- near-interface Ga vacancy, Al2O3 on As-terminated (001) In0.5Ga0.5As, 2.4 Å into the In0.5Ga0.5As from interface 2, lower As-terminated (001) In0.5Ga0.5As surface against Al2O3, 4 As nearest neighbours: TASK (remark: one site in one model; one charge is only metastable; the defect moves or rebonds away from this site; not converged with the cell's size; the same calculation in HSE06 missed its lab check) transition level above valence band of In0.5Ga0.5As (+3/+1) -0.45 eV, transition level above valence band of In0.5Ga0.5As (+2/+1) -1.39 eV, transition level above valence band of In0.5Ga0.5As (-1/-2) 1.19 eV
- V_As near the In0.5Ga0.5As/InP(001) interface, with the In0.5Ga0.5As pseudomorphic, d_int = 3.7 Å in In0.5Ga0.5As (interface #1), 1NN shell: 2 Ga, 2 In: TASK (remark: one site in one model; one charge is only metastable; the defect moves or rebonds away from this site; not converged with the cell's size; the same calculation in HSE06 missed its lab check) transition level above valence band of In0.5Ga0.5As (-1/-3) 1.02 eV, transition level above valence band of In0.5Ga0.5As (-2/-3) 0.90 eV